Simulation summary

| formula | space group | functional | interband part of Im ε(ω) at a photon energy of 0.5 eV | interband part of Im ε(ω) at a photon energy of 0.75 eV | interband part of Im ε(ω) at a photon energy of 1 eV | interband part of Im ε(ω) at a photon energy of 1.25 eV | interband part of Im ε(ω) at a photon energy of 1.5 eV | interband part of Im ε(ω) at a photon energy of 2 eV |
|---|---|---|---|---|---|---|---|---|
| hexagonal Sr-Rh compound SrRh$_{2}$ | P6$_{3}$/mmc, #194 | r2SCAN meta-GGA | 65 | 73 | 35 | 28 | 30 | 18 |